Simulation summary

According to rVV10, Y3In5N8 in Cmm2 (-2.4% (001) biaxial strain) has a mean electron mass of 0.19 m_e.
According to DFT (PBEsol), AlIn2GaAs4 in P-42m (uniaxial strain ε = +0.8% along [001]) (remark: doubtful: the gap is so narrow that the bands may be inverted) has a mean electron mass of 0.02 m_e.
At the optB88-vdW level, Ge4SSeTe2 in P2/m (remark: doubtful) shows a mean electron mass of 0.13 m_e.
At the rev-vdW-DF2 level, cesium fluorosilicate in Fm-3m (in the Tl2SiF6 lattice) shows a mean electron mass of 0.49 m_e.
At the DFT-LDA level, tetragonal BTO (uniaxial strain ε = -1.5% along [001]) shows a mean electron mass of 0.60 m_e. Experiment gives unstrained BaTiO3 (P4mm) an electron mass of 6.5 m_e.
According to DFT (PBE), ordered Ge0.25Si0.75C in Cm has a mean electron mass of 0.36 m_e.
According to r²SCAN+D3(BJ), Cd4Se2STe in Pmm2 (uniaxial strain ε = -3% along [100]) has a mean electron mass of 0.10 m_e.
At the DFT-LDA level, Tl2ZnHfS4 in C2/m shows a mean electron mass of 0.68 m_e.
According to DFT (PBE), ZnTeO4 in Pnma has a mean electron mass of 0.36 m_e.
According to rev-vdW-DF2, Ge2Y2Te5 in P-3m1 has a mean electron mass of 0.18 m_e.
At the RPBE level, Sc2GaAlO6 in P-6m2 shows a mean electron mass of 0.58 m_e.
According to DFT-LDA, Li2CdSnS4 in Pmn21 (+1.2% (001) biaxial strain) has a mean electron mass of 0.24 m_e.